Crystal, Case, Theory, Remark, Stable charge state at the a-InGaZnO₄ VBM [e], Stable charge state at the CBM of amorphous InGaZnO₄ [e]
an O vacancy with added S near the interface of amorphous SiO2 on amorphous InGaZnO4 (model 2), 2.3 Å into the amorphous InGaZnO4 from interface 1, DFT-HSE06, one site in one model; shallow levels aren't counted; includes a wider rearrangement of the stack, 2, 0.00
substitutional N on an O site near the amorphous Al₂O₃/amorphous InGaZnO₄ interface, 0.2 Å into the a-InGaZnO₄ from interface 1, DFT-r2SCAN, one site in one model; shallow levels aren't counted; includes a wider rearrangement of the stack, 4, -1